## K5ScO4 [Pmmn]
r²SCAN results
electron DOS mass mde: 0.55 mₑ
effective conduction band density of states (300 K): 1e+19 cm⁻³
energy difference between the first and second conduction bands: 1.45 eV
effective mass of a hole (m*h): 7.3 mₑ
hole DOS effective mass: 8.1 mₑ
hole effective density of states (Nv) at 300 K: 5.8e+20 cm⁻³

## Li8O6Pu [No. 148]
r²SCAN results
electron DOS mass mde: 4.9 mₑ
effective conduction band density of states (300 K): 2.7e+20 cm⁻³
E(next same-spin CB) − E(lowest CB): 0.64 eV
absolute energy difference between the majority- and minority-spin conduction band edges: 1.10 eV
effective mass of a hole (m*h): 25 mₑ
hole DOS effective mass: 9.1 mₑ